DFT results

Q: What does DFT-LDA give for LiSbF$_{4}$ (R$\bar{3}$m) (remark: doubtful)?
A: The reciprocal of the direction-averaged inverse hole effective mass is 6.662 m0.

Q: What does GFN1-xTB (tight binding) give for TiSSe (P$\bar{3}$m1) (remark: doubtful: it relaxed to a cell whose proportions differ from the given one's by over 8%)?
A: The density of states at the Fermi energy is 0.478 states/eV per atom.